Formula  Symmetry  System  Method  Remark  Result
YSc3B8  P6/mmm  -  DFT (r2SCAN)  -  density of states within about 0.4 eV of the Fermi level 0.276 states/eV per atom
InAl2  P-3m1, no. 164  (10-10) slab, 15.9 Å film  DFT (PBE)  -  density of states within about 0.2 eV of the Fermi level 0.447 states/eV per atom
KCNS  Pbcm, no. 57  O on the N site, 1 in 8  DFT (r2SCAN)  -  net spin moment of the cell 1 μB; largest spin moment on one atom 0.155 μB
galena (lead sulfide)  -  neutral S antisite on the Pb site, 32-atom cell  DFT (PBEsol)  doubtful  net spin moment of the cell 1.981 μB
Cu3Au-type HfIr3  -  (1 1 1) slab, 6.8 Å film  DFT (PBE)  -  work function 4.98 eV
delafossite PdCoO2  R-3m, no. 166  -  DFT (PBEsol)  doubtful  density of states within about 0.2 eV of the Fermi level 0.227 states/eV per atom
Li5AgCl6  P-3m1  Se substituting for Cl (site 2 of 3), 1 in 24  DFT (r2SCAN)  -  net spin moment of the cell 1 μB; largest spin moment on one atom 0.311 μB
ordered NiGe0.5Si0.5  -  thin (100)-oriented layer, about 9 Å thick, with Pd for the outermost Ge  DFT (PBEsol)  -  density of states within about 0.2 eV of the Fermi level 0.497 states/eV per atom
Al2Ga4P3As3  P1, no. 1  -  PET-OMat-S (machine-learned potential)  -  transverse speed of sound in a polycrystal 3.256 km/s; elastic Debye temperature 382.3 K
zirconium oxysulfide  P213, no. 198  -  SevenNet-0+D3(BJ) (machine-learned potential)  -  energy of formation -2.59 eV/atom
MnFeCo2  Immm, no. 71  -  DFT (PBE)  doubtful  density of states within about 0.2 eV of the Fermi level 0.880 states/eV per atom
ZnTiO2Cl2  Pmm2  -  PBE+D3(BJ)  -  energy of formation -2.00 eV/atom
Al3AsPSb  C2221  -  DFT (PBEsol)  -  density 3.559 g/cm³; mean distance to the nearest neighbour 2.450 Å; lattice constant a 5.772 Å; lattice constant b 17.29 Å; lattice constant c 5.771 Å; mean distance from As to its 4 nearest neighbours 2.486 Å
InGaSSe  P-6m2, no. 187  -  SevenNet-0+D3(BJ) (machine-learned potential)  -  energy of formation -0.59 eV/atom
Zr2Fe3Ga  P63/mmc, no. 194  Zn on the Ga site, 1 in 6  DFT (PBEsol)  -  density of states within about 0.4 eV of the Fermi level 0.724 states/eV per atom; spin polarisation near the Fermi level 1.57 %; net spin moment of the cell 20.18 μB; largest spin moment on one atom 1.483 μB
BiSbSeTe2  Cm, no. 8  Cl on the Se site (3-fold site), 1 in 6  PBE+D3(BJ)  doubtful  substitution energy -0.34 eV
Hf2ZrSe3Te3  P3m1, no. 156  Cl on the Te site (site 1 of 3), 8.33% Cl  rev-vdW-DF2  doubtful  density of states within about 0.4 eV of the Fermi level 0.226 states/eV per atom
PbHgS2  R3m  (11-20) surface, 6.1 Å film  LAK  -  ionization energy 5.56 eV
WTi5C6  C2/m, no. 12  -  DFT (r2SCAN)  -  volume 10.1 Å³/atom
α-tantalum hemicarbide  P-3m1, no. 164  F on the C site, 1 in 9  DFT (PBEsol)  -  density of states within about 0.4 eV of the Fermi level 0.383 states/eV per atom
Hf3Se5S  P31m, no. 157  two-dimensional structure, 2 layers  rev-vdW-DF2  -  ionization energy 5.83 eV
ordered InP0.5As0.5  I-42d, no. 122  (1 1 0) slab, 8.5 Å film  HSE06@PBE  -  calculated smallest direct gap 1.650 eV
Ga2Al2N3P  P3m1, no. 156  neutral N antisite on the P site, 32-atom cell  DFT (PBEsol)  -  mean outward shift of the defect site's first shell of neighbours -0.213 Å; largest shift of a host atom 0.218 Å
NiCuAl2  P4/mmm  -  SevenNet-0 (machine-learned potential)  doubtful: it relaxed to a cell whose proportions differ from the given one's by over 8%  bulk modulus 107 GPa